{"formula": "rock-salt AlN", "case": "Be_Al", "xc": "the study of a defect in DD-RSH-CAM (with r2SCAN's lattice and size correction)", "acceptor charge transition level (CTL) of the defect above EV in DD-RSH-CAM [eV]": 0.51, "DD-RSH-CAM energy separation between the deepest defect level and the nearer of the VBM and CBM [eV]": 0.51}
{"formula": "Ho4Mg3Ni2", "sg": "P2/m", "xc": "r2SCAN", "atomic volume [Å³ per atom]": 23.4}